DFT results

When gaseous ZrClBr3⁻ (doublet, anion of: tribromochlorozirconium) is calculated with ωB97X-D3(BJ), the Zr–Cl separation is 2.408 Å, the centre-to-ligand Zr–Br distance is 2.565 Å, the smallest Br–Zr–Br valence angle is 102 °, the largest angle subtended at Zr by two Br atoms is 125 °, the minimum Br-Zr-Cl angle is 102 ° and the θ$_{max}$(Br–Zr–Cl) is 126 °.